DFT results

| Crystal | System | Method | Remark | Quadrupole coupling C_Q of ¹⁷O [MHz] |
|---|---|---|---|---|
| amorphous InGaZnO4 of low density (4.75 g/cm³) | O atom (bonded to 2 In and 2 Ga; 3.17 Å from the defect) at an O vacancy holding one H (charge +1; as H on metal; the missing O was bonded to 1 In, 1 Ga and 1 Zn; nearest metals Zn at 1.8 Å, Ga at 2.2 Å, In at 2.2 Å, Ga at 3.2 Å and Zn at 3.7 Å) | LAK on r2SCAN geometries | such values missed their lab check; a learned potential made the glass | 3.38 |